Simulation summary

At the r2SCAN level, an O atom (bonded to 1 In and 3 Ga; to 1 In and 2 Ga without the defect; 2.70 Å from the defect) at an O vacancy with two H 3.9 and 4.1 Å away (charge 0; as two H on metals; the missing O was bonded to 3 Ga; the metals nearest to the vacant site are Ga at 2.1 Å, Ga at 2.1 Å, Ga at 2.8 Å, Ga at 2.9 Å and Ga at 2.9 Å) in amorphous In-Ga-O with In:Ga = 1:5 (remark: such values missed their lab check; a learned potential made the glass; includes a lasting rearrangement of the glass) shows an electric quadrupole coupling constant C_Q of the O-17 nucleus of 2.13 MHz and an EFG asymmetry parameter η of 0.70.
At the HSE06 on r2SCAN geometries level, an O atom (bonded to 3 Ga; 3.88 Å from the defect) at an O vacancy holding two H (charge +2; as one H on metal and a hydroxyl; the missing O was bonded to 2 Ga and 1 Zn; nearest metals Ga at 1.8 Å, Ga at 2.1 Å, Zn at 2.5 Å, Ga at 2.9 Å and Ga at 3.1 Å) in amorphous Ga-Zn oxide (Ga:Zn = 5:1) (remark: such values missed their lab check; a learned potential made the glass) shows an electric quadrupole coupling constant C_Q of the O-17 nucleus of -4.90 MHz.
At the LAK on r2SCAN geometries level, an O atom (bonded to 2 Ga and 1 Zn; 2.90 Å from the defect) at an O vacancy holding one H (charge +1; as H on metal; the missing O was bonded to 3 Ga; nearest metals Ga at 1.6 Å, Ga at 2.2 Å, Ga at 2.7 Å, Zn at 3.2 Å and Ga at 3.5 Å) in amorphous Ga-Zn-O with Ga:Zn = 2:1 (remark: such values missed their lab check; a learned potential made the glass) shows an electric quadrupole coupling constant C_Q of the O-17 nucleus of 4.04 MHz.
According to r2SCAN, an O atom (bonded to 1 In and 2 Ga; 3.67 Å from the defect) at interstitial H (charge +1; as a hydroxyl; nearest metals In at 2.6 Å, Zn at 2.7 Å, In at 2.8 Å, Zn at 2.9 Å and In at 3.0 Å) in amorphous In-Ga-Zn-O (In:Ga:Zn = 1:2:1) (remark: such values missed their lab check; a learned potential made the glass) has an electric quadrupole coupling constant C_Q of the O-17 nucleus of 4.70 MHz and an EFG asymmetry parameter η of 0.82.
According to r2SCAN, an O atom (bonded to 1 Ga and 2 Zn at 1.85 to 1.91 Å) in amorphous In-Ga-Zn-O (In:Ga:Zn = 1:3:2) (non-defective cell, melt-quench realization 6) (remark: such values missed their lab check; a learned potential made the glass) has an electric quadrupole coupling constant C_Q of the O-17 nucleus of -3.47 MHz and an EFG asymmetry parameter η of 0.61.
According to HSE06 on r2SCAN geometries, an O atom (bonded to 1 In and 2 Ga; 2.92 Å from the defect) at interstitial H (charge +1; as a hydroxyl; nearest metals In at 2.5 Å, In at 2.7 Å, In at 2.9 Å, In at 3.2 Å and In at 3.3 Å) in amorphous In-Ga-O with In:Ga = 3:1 (remark: such values missed their lab check; a learned potential made the glass) has an electric quadrupole coupling constant C_Q of the O-17 nucleus of 6.09 MHz.
According to HSE06 on r2SCAN geometries, an O atom (bonded to 3 In at 2.02 to 2.12 Å) in amorphous In-Ga-O with In:Ga = 2:1 (non-defective cell, melt-quench realization 7) (remark: such values missed their lab check; a learned potential made the glass) has an electric quadrupole coupling constant C_Q of the O-17 nucleus of 5.22 MHz.
According to r2SCAN, an O atom (of a hydroxyl; neighbours In at 2.23 Å (which has 6 O), In at 2.26 Å (6 O), In at 2.48 Å (6 O); H at 0.977 Å; 0.98 Å from the defect) at interstitial H (charge -1; as a hydroxyl; nearest metals In at 2.4 Å, In at 2.7 Å, In at 2.8 Å, Ga at 2.9 Å and In at 3.4 Å) in amorphous In-Ga-Zn-O (In:Ga:Zn = 10:1:1) (remark: such values missed their lab check; a learned potential made the glass; the structure isn't a minimum in HSE06; it may ionize in a larger cell; metals trap two of the electrons, and in HSE06 such forms are almost never as stable as charge +1; includes a lasting rearrangement of the glass) has an electric quadrupole coupling constant C_Q of the O-17 nucleus of -4.94 MHz and an EFG asymmetry parameter η of 0.71.
At the HSE06 on r2SCAN geometries level, an O atom (bonded to 1 Ga and 3 Zn at 1.85 to 2.08 Å) in amorphous In-Ga-Zn oxide (In:Ga:Zn = 1:1:4) (defect-free, quenched sample 6) (remark: such values missed their lab check; a learned potential made the glass) shows an electric quadrupole coupling constant C_Q of the O-17 nucleus of 2.94 MHz.
According to r2SCAN, an O atom (bonded to 3 In; to 4 In without the defect; 1.90 Å from the defect) at interstitial H (charge -1; as a hydroxyl; nearest metals In at 2.4 Å, In at 2.7 Å, In at 2.7 Å, In at 3.0 Å and Ga at 3.2 Å) in amorphous In-Ga-Zn-O (In:Ga:Zn = 3:1:1) (remark: such values missed their lab check; a learned potential made the glass; the structure isn't a minimum in HSE06; it may ionize in a larger cell; metals trap two of the electrons, and in HSE06 such forms are almost never as stable as charge +1) has an electric quadrupole coupling constant C_Q of the O-17 nucleus of -1.37 MHz and an EFG asymmetry parameter η of 0.15.
At the HSE06 on r2SCAN geometries level, an O atom (bonded to 1 In and 2 Ga at 1.83 to 2.09 Å) (the higher in coupling of 2 such) in amorphous In-Ga oxide (In:Ga = 1:2) (defect-free, quenched sample 5) (remark: such values missed their lab check; a learned potential made the glass) shows an electric quadrupole coupling constant C_Q of the O-17 nucleus of 5.57 MHz.
According to LAK on r2SCAN geometries, an O atom (bonded to 3 In and 1 Zn; 3.47 Å from the defect) at interstitial H (charge -1; as a hydroxyl; nearest metals In at 2.4 Å, In at 2.5 Å, Zn at 2.6 Å, In at 2.7 Å and In at 2.8 Å) in amorphous In-Zn-O with In:Zn = 2:1 (remark: such values missed their lab check; a learned potential made the glass; it may ionize in a larger cell; metals trap two of the electrons, and in HSE06 such forms are almost never as stable as charge +1; includes a lasting rearrangement of the glass) has an electric quadrupole coupling constant C_Q of the O-17 nucleus of 2.60 MHz.
At the r2SCAN level, an O atom (bonded to 4 In; to 3 In without the defect; 3.26 Å from the defect) at an O vacancy (charge +2; the missing O was bonded to 3 In and 1 Zn; nearest metals Zn at 2.1 Å, In at 2.4 Å, In at 2.5 Å, In at 2.6 Å and In at 3.1 Å) in amorphous In-Zn-O with In:Zn = 5:1 (remark: such values missed their lab check; a learned potential made the glass) shows an electric quadrupole coupling constant C_Q of the O-17 nucleus of 3.14 MHz and an EFG asymmetry parameter η of 0.56.
According to LAK on r2SCAN geometries, an O atom (bonded to 4 Zn; 3.01 Å from the defect) at an O vacancy holding one H (charge +1; as H on metal; the missing O was bonded to 4 Zn; nearest metals Zn at 1.8 Å, Zn at 1.9 Å, Zn at 2.6 Å, Zn at 2.7 Å and Zn at 3.1 Å) in amorphous Ga-Zn-O with Ga:Zn = 1:5 (remark: such values missed their lab check; a learned potential made the glass) has an electric quadrupole coupling constant C_Q of the O-17 nucleus of -1.77 MHz.
At the r2SCAN level, an O atom (bonded to 2 In and 1 Ga; 2.73 Å from the defect) at an O vacancy with one H 5.5 Å away (charge +1; as H on metal; the missing O was bonded to 1 In and 2 Ga; the metals nearest to the vacant site are Ga at 1.8 Å, Ga at 2.1 Å, In at 2.3 Å, Ga at 2.8 Å and Ga at 3.3 Å) in amorphous In-Ga-Zn-O (In:Ga:Zn = 2:3:1) (remark: such values missed their lab check; a learned potential made the glass) shows an electric quadrupole coupling constant C_Q of the O-17 nucleus of 4.43 MHz and an EFG asymmetry parameter η of 0.68.
According to LAK on r2SCAN geometries, an O atom (bonded to 1 Ga and 3 Zn; 3.34 Å from the defect) at interstitial H (charge +1; as a hydroxyl; nearest metals Zn at 2.5 Å, Ga at 2.5 Å, Zn at 2.6 Å, Zn at 2.9 Å and Zn at 3.1 Å) in amorphous Ga-Zn-O with Ga:Zn = 1:2 (remark: such values missed their lab check; a learned potential made the glass) has an electric quadrupole coupling constant C_Q of the O-17 nucleus of -2.49 MHz.